{"compound": "In2CuLiSe4", "space_group": "I-4", "method": "r²SCAN", "heat of formation [eV atom⁻¹]": -0.80}
{"compound": "Tl5Se2I", "space_group": "I4/mcm", "method": "r2SCAN+rVV10", "heat of formation [eV atom⁻¹]": -0.51, "experiment": "formation enthalpy = -0.4473 eV/atom (298 K, EMF)"}